Calculated properties

bilayer of MoSiGeN4 (N-Ge-N-Mo-N-Si-N from the bottom) on MoSiGeN4 (N-Si-N-Mo-N-Ge-N from the bottom) sliding from AbBcBbA BcCaCcB to AbBcBbA CaAbAaC stacking, stacking notation starts at the bottom, capitals mark anions by r2SCAN+rVV10 (remark: not checked against measurements) -> sliding barrier per area 2.037 meV/Å², peak interlayer shear stress 611 MPa, 2D elastic constant C11 of one layer 524.8 N/m, 2D elastic constant C12 of one layer 157.8 N/m